Computed values

Within r2SCAN+D3(BJ), monoclinic Nb2Se3 (P21/m) is found to have a D(E) averaged from about 0.4 eV below to about 0.4 eV above E_F of 0.456 states/eV per atom.